Computed values

formula; space group; case; method; calculated band gap [eV]
Co6PtGe4; P3m1; +1.5% biaxial strain in the (0001) plane; TASK; 0.00